First-principles data

Crystal  System  Functional  Remark  log10 kr (s⁻¹, ZPE-corrected, T = 125 °C)  log10 kr (s⁻¹, ZPE-corrected, T = 400 °C)
a Si dangling bond (backed by two Si and one O) near the interface of SiO2 on Si(001)  1.2 Å into the Si from interface 1, total charge 0, reaction: Si• + H2O → Si-OH + H  RPBE + transition-state theory with a kT/h prefactor  one path at one site in one model; the released atom ends up bonded, not free; an end point may not be fully relaxed; more than one step, with one saddle converged; not checked against measurements  -0.8  5.1
O vacancy near an interface of the HfO2/SiO2/Si(001) stack  2.6 Å into the amorphous SiO2 from interface 1, the upper (001) face of Si against SiO2, total charge 0, reaction: among the atoms of Si-Si + HF, a step that breaks F-H and forms Hf-O, O-Hf, Si-H and Si-F  r²SCAN+rVV10 + transition-state theory with a kT/h prefactor  one path at one site in one model; a more direct path may be much lower; not checked against measurements  -41.2  -18.9